{"compound": "Ru4Rh7Pt", "space_group": "No. 2", "method": "DFT-r2SCAN", "nearest-neighbour bond length d(Ru–Rh) [Å]": 2.61, "distance between nearest rhodium atoms [Å]": 2.62, "nearest-neighbour bond length d(Rh–Pt) [Å]": 2.68}
{"compound": "Ti6IrZn", "space_group": "Pm-3", "method": "DFT-r2SCAN", "occupation n_3d per Ti atom": 3.0, "mean energy of the filled titanium 3d states measured from the Fermi level [eV]": -1.39, "occupation n_5d per Ir atom": 8.0, "mean energy of the filled iridium 5d states measured from the Fermi level [eV]": -3.17, "occupation n_3d per Zn atom": 9.9, "mean energy of the filled zinc 3d states measured from the Fermi level [eV]": -7.11}
{"compound": "Sr3V2O3S4", "space_group": "No. 173", "method": "DFT-r2SCAN", "magnetic moment per atom [Bohr magnetons per atom]": 0.17}
{"compound": "NbNiIrAl", "space_group": "No. 119", "method": "DFT-r2SCAN", "absolute local spin moment on Nb including SOC [μ_B]": 0.18, "absolute local spin moment on Ni including SOC [μ_B]": 0.67, "net spin magnetic moment including spin–orbit interaction [μB per formula unit]": 1.02}